{"compound": "MoNbS4", "space_group": "P-6m2", "method": "PBE", "remark": "doubtful: it includes the strain energy of another functional's geometry", "energy of formation [eV per atom]": -0.96}